| Compound | Symmetry | Theory | D(E) averaged from about 0.2 eV below to about 0.2 eV above EF [states/eV per atom] |
|---|---|---|---|
| Ir7Ni2 | P-31m, trigonal | HSE06 | 0.773 |